Calculated properties

Q: What does r2SCAN+U shifted to the HSE06 gap give for monoclinic Li3V(HPO4)(PO4)(OH) (C2/m, monoclinic)?
A: The E_onset (direct absorption, α = 1/μm) is 3.49 eV, the calculated absorption onset energy minus bandgap is 0.04 eV, the E_onset (direct absorption, α = 10/μm) is 5.18 eV, the direct-transition absorption coefficient α(589 nm) is 0.00 per μm and the limiting efficiency of a 0.5-micrometre-thick solar cell based on the direct absorption spectrum is 0.8 %.

Q: What does r2SCAN+rVV10 give for triclinic C7H5Cl2FN2O3 (P-1, triclinic)?
A: The C44 is 9.8 GPa, the C55 is 6.7 GPa, the C66 is 7.4 GPa, the C14 is -4.9 GPa, the C15 is 3.1 GPa and the C16 is -3.2 GPa.

Task: estimate the DFT (r2SCAN) result for Zr2AlN (P63/mmc).
Answer: absolute value of eQV_zz/h at the aluminum nucleus 17.4 MHz, Al NQR frequency ν_NQR (highest line) 5.21 MHz, EFG V_zz (N) -0.14 ×10²¹ V/m², electric field gradient asymmetry η at the nitrogen nucleus 0.00, absolute value of eQV_zz/h at the nitrogen nucleus 0.067 MHz and N NQR frequency ν_NQR (highest line) 0.050 MHz

Q: What does DFT (r2SCAN) give for hexagonal RhPd2Pt (P6_3/mmc, hexagonal)?
A: The cell volume per atom is 15 Å3/atom.